Calculated properties

Ca2N–1L-MoSe2 interface by r2SCAN+rVV10 with HSE06 band edges (remark: this method failed a lab check: a barrier's change between two contacts, against spectra) → n-SBH 0.534 eV, p-SBH 1.27 eV
R-3 CrCl3(0001) on C2/m MnPS3(001) by r2SCAN+rVV10 → separation work 0.245 J m⁻², d_min (film–substrate) 3.70 Å, potential step due to the interface dipole -0.0204 eV